According to CHGNet 0.3.0 (machine-learned potential), SrCo2O3 in Cmmm (remark: doubtful: it relaxed to a cell whose proportions differ from the given one's by over 8%; without LO-TO splitting) has a top zone-centre optical mode of 413 cm-1.

According to PET-OMAD-S (machine-learned potential), AlScO3 in R3c, no. 161 (remark: without LO-TO splitting) has a top zone-centre optical mode of 693 cm-1.

According to PET-OMat-S (machine-learned potential), AgNi2Y3 in P4/mmm, no. 123 (remark: without LO-TO splitting) has a top zone-centre optical mode of 172 cm-1.

At the DFT-PBEsol level, ordered Hg0.8Cd0.2S0.6Se0.4 in I4mm, no. 107 (remark: without LO-TO splitting) shows a top zone-centre optical mode of 241 cm-1.

At the DFT (r2SCAN) level, InYS2 in R-3m, no. 166 (remark: without LO-TO splitting) shows a top zone-centre optical mode of 267 cm-1.

According to AM05, CuCaP in P63/mmc, no. 194 (remark: without LO-TO splitting) has a top zone-centre optical mode of 316 cm-1.

According to DFT (r2SCAN), Sn4SSeTe2 in R-3m (remark: without LO-TO splitting) has a top zone-centre optical mode of 188 cm-1.

According to DFT (r2SCAN), BiLiRb2 in Cmcm, no. 63 (remark: without LO-TO splitting) has a top zone-centre optical mode of 412 cm-1.